Simulation summary

V_O carrying 2 extra H atoms near the Al₂O₃/GaN(0001) heterointerface, 2.7 Å into the amorphous Al2O3 from interface 1, the Ga face, (0001), of GaN against Al2O3 | HISS (remark: one site in one model; a nearby site is lower; a lower state of another sort isn't counted; not checked against measurements) | binding energy against dissociation into 2 free H atoms (positive = bound), with charge 0 conserved: 5.75 eV | dissociation energy into 2 free H atoms, Fermi level at the CBM of GaN: 5.75 eV